Computed values

Calculations on aluminum- and cerium-doped Pca2_1 HfO<sub>2</sub> with the two dopants on 6.25% and 3.12% of the cation sites respectively and 1.56% of the O sites vacant for charge compensation (stress-free, one quasi-random Hf29Al2CeO63 cell, lowest unconstrained path found for polarization reversal in 32 formula units) with DFT (r2SCAN) (remark: not checked against measurements) yield a ferroelectric switching energy barrier of 36.4 meV per formula unit.
Calculations on polar orthorhombic (Pca21) Hf0.5Zr0.5O2 with Al on 6.25% of the cation sites and Ta on 6.25% of the cation sites (stress-free, one quasi-random Hf14Zr14Al2Ta2O64 cell, uniform polarization reversal with the polar and spacer layers swapping roles) with DFT (PBEsol) (remark: not checked against measurements; another path to the same state is lower) yield a ferroelectric switching energy barrier of 58.6 meV per formula unit.
With DFT (r2SCAN), we obtain for polar orthorhombic (Pca21) HfO2 with Y on 3.12% of the cation sites and Nb on 3.12% of the cation sites (stress-free, one quasi-random Hf30YNbO64 cell, lowest unconstrained path found for polarization reversal in 32 formula units) (remark: not checked against measurements) a ferroelectric switching energy barrier of 62.1 meV per formula unit.
Calculations on polar orthorhombic (Pca21) Hf0.5Zr0.5O2 with Ge on 6.25% of the cation sites ((001) film at 0% biaxial strain, one quasi-random Hf15Zr15Ge2O64 cell, lowest unconstrained path found for polarization reversal in 32 formula units) with DFT-LDA (remark: not checked against measurements) yield a ferroelectric switching energy barrier of 19.2 meV per formula unit.
Calculations on wurtzite GaN doped with 4.17% Sc on the cation sites (stress-free, one quasi-random Ga46Sc2N48 cell, lowest unconstrained path found for polarization reversal in 48 formula units) with r2SCAN+rVV10 (remark: not checked against measurements) yield a ferroelectric switching energy barrier of 116.2 meV per formula unit.
Calculations on polar orthorhombic HfO<sub>2</sub> doped with 3.12% Ca (cation-site basis) with both compensating (1.56%) and uncompensated (1.56%) vacancies on the O sites (stress-free, one quasi-random Hf31CaO62 cell, uniform polarization reversal through the tetragonal structure) with DFT (r2SCAN) (remark: not checked against measurements) yield a ferroelectric switching energy barrier of 72.6 meV per formula unit, an energy difference between the reversed and initial states at fixed dopant positions of 24.9 meV per formula unit and a P<sub>sp</sub> (half the switching charge along c) of 47.8 μC/cm2.
With DFT (r2SCAN), we obtain for the polar Pca2₁ phase of HfO<sub>2</sub> with 6.25 cat.% Ce ((111) film at +1% biaxial strain, one quasi-random Hf30Ce2O64 cell, lowest unconstrained path found for polarization reversal in 32 formula units) (remark: not checked against measurements) a ferroelectric switching energy barrier of 63.8 meV per formula unit.
Calculations on O-deficient orthorhombic Pca2_1 Hf<sub>0.75</sub>Zr<sub>0.25</sub>O<sub>2</sub> with uncompensated vacancies on 4.69% of the O sites (stress-free, one quasi-random Hf24Zr8O61 cell, uniform polarization reversal through the tetragonal structure) with DFT (r2SCAN) (remark: not checked against measurements) yield a ferroelectric switching energy barrier of 64.8 meV per formula unit, an energy difference between the reversed and initial states at fixed dopant positions of 5.6 meV per formula unit and a P<sub>sp</sub> (half the switching charge along c) of 53.1 μC/cm2.